ZrMoN2 in P-6m2, at 5 GPa; GGA-PBEsol; lattice constant a 2.962 Å; lattice constant c 5.537 Å; density 8.496 g/cm³; mean distance to the nearest neighbour 2.166 Å; shortest distance from Mo to its first shell of neighbours 2.130 Å; longest distance from Mo to its first shell of neighbours 2.130 Å